gaseous CH3CHF⁻, singlet, anion of: 1-fluoroethyl radical by ωB97X-D3(BJ) => R_C–F 1.502 angstrom, C–C separation 1.523 angstrom, length of the shortest C-H bond 1.098 angstrom, maximum C–H bond length 1.114 angstrom